First-principles data

| compound | space group | functional | remark | result |
|---|---|---|---|---|
| MgMn2Br6 | C2/m | r²SCAN+U+rVV10 | - | elastic stiffness C44 13.0 GPa; elastic stiffness C55 17.0 GPa; elastic stiffness C66 14.3 GPa; elastic stiffness C15 6.7 GPa; elastic stiffness C25 5.1 GPa; elastic stiffness C35 11.0 GPa |
| V2AmK2RbO8 | P-3m1, #164 | r²SCAN | - | minimum V–O interatomic distance 1.65 angstrom; minimum Am–O interatomic distance 2.31 angstrom; minimum K–O interatomic distance 2.58 angstrom; minimum Rb–O interatomic distance 3.09 angstrom |
| Ca3AuSb | P21/m | r²SCAN+rVV10 | - | 3d-projected local density of states at the Fermi level per eV per calcium atom 0.32; 5d-projected local density of states at the Fermi level per eV per gold atom 0.030; 5s-projected local density of states at the Fermi level per eV per antimony atom 0.014; 5p-projected local density of states at the Fermi level per eV per antimony atom 0.10 |
| PtSc3C4 | Immm, #71 | r²SCAN | - | real permittivity ε′ at 633 nm 7.2; imaginary part of the relative permittivity at 633 nm 16 |
| Fe4Ti5Hf | P4/mmm, #123 | r²SCAN | - | 5d-projected local density of states at the Fermi level per eV per hafnium atom 0.92; 3d-projected local density of states at the Fermi level per eV per titanium atom 0.55; 3d-projected local density of states at the Fermi level per eV per iron atom 0.21 |
| WCoCa2O6 | C2/m, #12 | r²SCAN+U shifted to the HSE06 gap | - | RI (long-wavelength limit) 2.16; electronic contribution to the dielectric constant 4.65; n(589 nm) 2.24; long-wavelength Δn 0.011; Δn(589 nm) 0.005; Abbe's number 19 |
| Au2RhMg | I4/mmm, #139 | r²SCAN | - | 450 nm reflectance 54 %; 550 nm reflectance 55 %; 633 nm reflectance 59 %; 650 nm reflectance 59 % |
| Nb3Hf2Si4 | P2_1/c, #14 | r²SCAN | metallic, and in good metals electrons carry most of the heat | bulk modulus divided by modulus of rigidity 1.56; P-wave velocity VP 6.36 km/s; shear sound velocity 3.74 km/s; average sound velocity 4.14 km/s; θ_Debye 485 K; minimum lattice thermal conductivity 1.2 W m⁻¹ K⁻¹ |
| Cs2WS4 | Pnma | r²SCAN+rVV10 | - | effective mass of electrons along the crystallographic b axis 1.1 m₀; electron effective mass along a 1.8 m₀; electron m* (∥ c) 2.4 m₀ |
| SnInSe3 | P-1, #2 | r²SCAN+rVV10 | - | elastic stiffness C11 32.8 GPa; elastic stiffness C12 10.8 GPa; elastic stiffness C13 23.9 GPa; elastic stiffness C22 42.4 GPa; elastic stiffness C23 24.1 GPa; elastic stiffness C33 99.8 GPa |
| Ga8Ag2Cu | Immm, #71 | r²SCAN | - | 450 nm reflectance 81 %; 550 nm reflectance 80 %; 633 nm reflectance 80 %; 650 nm reflectance 81 % |
| La3BiPO | P21/m | r²SCAN+rVV10 | - | 450 nm reflectance 31 %; 550 nm reflectance 31 %; 633 nm reflectance 30 %; 650 nm reflectance 30 % |
| Ta2Ti3B6 | Cmmm, #65 | r²SCAN | - | unscreened Drude ħω_p 4.21 eV; minimum unscreened plasma energy over polarizations 3.10 eV; position of the lowest plasmon resonance 22.39 eV; αs (opaque sample) 46 %; daylight transmittance of a 10 nm film 24 %; energy width ΔE of the hyperbolic window 0.00 eV |
| Li4CrO5 | C2/c | r²SCAN | - | average electron effective mass 7.90 m₀ |
| Sm2O2Te | I4/mmm, #139 | r²SCAN | - | electron effective mass in the ab plane 2.0 m₀; electron m* (∥ c) 24 m₀ |
| ZrKCl14 | P1, #1 | HSE | - | calculated E_gap 1.59 eV |